Simulation summary

compound; case; theory; remark; result
non-crystalline Ga-Zn oxide of metal composition Ga:Zn = 5:1; "Ga atom (bonded to 4 O; 2.79 Å from the defect) at interstitial H (charge -1; as H on metal; nearest metals Ga at 1.6 Å, Ga at 2.3 Å, Ga at 2.8 Å, Ga at 2.9 Å and Zn at 3.0 Å)"; HSE06 on r2SCAN geometries; "such values missed their lab check; a learned potential made the glass; usually not the lowest form at this charge"; nuclear quadrupole coupling constant C_Q of ⁷¹Ga 12.8 MHz
bare Ni(111) surface; recoil ejection of Ni from the surface, kick along the outward normal to the Ni atom, which has 9 Ni-Ni bonds to the surface and is outermost, 0.62 nm² cell at 0 K, one trajectory after a recoil of 6.479 eV; r2SCAN molecular dynamics; -; "largest force drawing Ni back toward the surface 2.31 eV/Å; nickel height increase Δh at peak force 1.74 Å; exit angle relative to the surface normal as the nickel breaks free 3 degrees; kinetic energy of the outgoing nickel atom transverse to the surface normal as it comes free 0.00 eV; kinetic energy in the slab upon escape of the nickel atom 0.06 eV; maximum atomic displacement in the slab as the Ni atom clears the surface 0.15 Å"
β-Ga2O3; Mg(Ga)–Va(Ga) complex, on the Ga site with 4 O neighbours at a mean 1.84 Å and the Ga site with 4 O neighbours at a mean 1.84 Å, net spin 2 μB at charge +2 and 1 μB at charge +1; DD-r2SCAN; "the same atoms are lower as another defect; from an extrapolated curve; such barriers missed their lab check, and real ones can be far lower"; classical e⁻ capture barrier (CCD curve crossing, q_initial = +2) 1.17 eV
a-InGaZnO (In:Ga:Zn = 3:2:1); O atom (neighbours Ga at 1.79 Å (which has 4 O), Zn at 2.01 Å (5 O), In at 2.06 Å (5 O)), defect-free, quenched sample 6, 1 eV broadening, energy scale calibrated to ZnO's measured peak; r2SCAN with a full core hole; "not checked against measurements; a learned potential made the glass"; "O K-edge σ_abs at peak 1 of 4 0.94 Mb; O K-edge absorption cross section at the 2nd of 4 peaks 0.91 Mb; photoabsorption cross-section σ at the 3rd of 4 O K-edge peaks 0.55 Mb; oxygen K-edge X-ray absorption cross section at peak 4 of 4 0.39 Mb"